Calculations on TiMo (#38) with DFT-r2SCAN yield a lattice parameter along the a axis of 4.433 angstrom, a b-axis lattice constant of 6.412 angstrom, a c lattice constant of 8.965 angstrom, a theoretical density of 7.498 g/cm^3 and an avg. NN distance rNN of 2.699 angstrom.

Calculations on PbCd₂Te₃ (#9) with DFT-PBEsol (remark: doubtful) yield a cell volume per atom of 36.8 Å³ per atom.

With DFT-PBEsol, we obtain for GaBAs₂ (#115) (at 9 GPa) a cell volume per atom of 16.5 Å³ per atom.

With DFT-HSE06, we obtain for RhCdIn (Imma) an E_f of -0.44 eV/atom.

With DFT-r2SCAN, we obtain for ordered Ti₁.₅Zr₁.₅Au (#155) (on the lattice of Ti3Nb3Au2) an electrical resistivity at 300 K of 36.3 μΩ-cm.

Calculations on MgCd2STe2 (C2) with DFT-PBEsol yield a highest zone-center phonon frequency of the computed cell of 291.7 1/cm.

Calculations on CuIn₂ (#166) with PET-MAD-S 1.6 (machine-learned potential) yield an E_f of 0.12 eV/atom.

With DFT-PBEsol, we obtain for ScGaAl₂N₄ (#25) (+1% biaxial strain in the (001) plane) a ΔE vs. the undeformed cell of 1.393 meV per atom and a mean in-plane normal stress in the tension-positive convention of 1.894 GPa.

With SevenNet-0 (machine-learned potential), we obtain for NbRhPtCu (#119) a G_Hill of 37.03 GPa, an E_Hill of 104.6 GPa, an elastic tensor component C11 of 229.5 GPa, an elastic tensor component C12 of 181.2 GPa, an elastic tensor component C13 of 182.9 GPa and an elastic tensor component C33 of 255.9 GPa.

Calculations on Mo3S3Se2Te (P3m1) with rVV10 (remark: without LO-TO splitting) yield a highest phonon wavenumber at q = 0 (without LO–TO splitting) of 363 1/cm.

Calculations on AcAgOSe (#129) with DFT-HSE06 yield a lattice parameter along the a axis of 4.242 angstrom, a c lattice constant of 9.492 angstrom, a theoretical density of 8.359 g/cm^3 and an avg. NN distance rNN of 2.619 angstrom.

With DFT-PBEsol, we obtain for Zr₂NiSb (#38) a lowest zone-center optical phonon frequency (negative if imaginary) of 81.54 1/cm.